Within GGA-PBEsol, monoclinic CdPbCaO2Cl2 (Cm) is found to have a m_e* of 0.86 m0.
tetragonal Al5P2AsN2 (I-4m2) was studied in HISS, where its m_e* equals 0.34 m0.
rhombohedral ZnHg2Mg2S5 (R3m) was studied in GGA-PBEsol, where its m_e* equals 0.11 m0.
Within GGA-PBEsol, cubic TaTlSrBaO6 (F-43m) is found to have a m_e* of 0.36 m0.
Within r²SCAN, monoclinic AlGaSSe2 (Cc) is found to have a m_e* of 0.27 m0.
Within r²SCAN+rVV10, rhombohedral Sb2ScAlO6 (R3m) is found to have a m_e* of 0.50 m0.
Within WC, orthorhombic Zn2Ca2AsS2Cl (Imm2) (remark: doubtful: it relaxed to a cell whose proportions differ from the given one's by over 8%) is found to have a m_e* of 0.30 m0.
Be2Zn3S2Se3 (R3m) was studied in HSE, where its m_e* equals 0.22 m0.
triclinic InNa2SbI3Br3 (P1) was studied in TASK (remark: doubtful), where its m_e* equals 0.91 m0.
Within LDA, K2PbSeSO8 (R3m) is found to have a m_e* of 0.86 m0.
monoclinic PtSn2HfS8 (C2/m) was studied in BEEF-vdW, where its m_e* equals 0.43 m0.
orthorhombic LuAcSe3 (Cmcm) was studied in r²SCAN+rVV10, where its m_e* equals 0.47 m0.